Computed values

ScGeBi3Se7 [P3m1], +5.4% [0001]/[11-20] shear strain; r2SCAN+rVV10; strain energy Es 3.735 meV per atom; stress in shear 0.741 GPa
NiCo3Si4 [R3], (0001) biaxial strain, ε = +0.75%; CHGNet 0.3.0 (machine-learned potential); strain energy Es 0.918 meV per atom; average in-plane normal stress (+ tensile, − compressive) 1.653 GPa
Sn2CuAg5 [Pmm2], (100) biaxial strain, ε = -3%; DFT-PBEsol; strain energy Es 16.95 meV per atom; average in-plane normal stress (+ tensile, − compressive) -5.015 GPa
Zn2MgO3 [Cm], (010) biaxial strain, ε = +1%; rigid-ion Morse (force field); strain energy Es 1.089 meV per atom; average in-plane normal stress (+ tensile, − compressive) 1.525 GPa
ordered InP0.5Sb0.5 [R3m], +3% [1-100]/[11-20] shear strain; PET-MAD-S 1.6+D3(BJ) (machine-learned potential); strain energy Es 2.196 meV per atom; stress in shear 0.784 GPa
ZnMgSi2O6 [R3], (10-10) biaxial strain, ε = +0.5%; rigid-ion Morse (force field); strain energy Es 0.510 meV per atom; average in-plane normal stress (+ tensile, − compressive) 1.682 GPa
Cu4NH [P-43m], (001) biaxial strain, ε = +2.4%; DFT-PBEsol; strain energy Es 1.746 meV per atom; average in-plane normal stress (+ tensile, − compressive) 1.218 GPa
zinc-blende Si0.5Ge0.5, (001) biaxial strain, ε = -1.5%; PET-OMAD-S (machine-learned potential); strain energy Es 3.931 meV per atom; average in-plane normal stress (+ tensile, − compressive) -2.021 GPa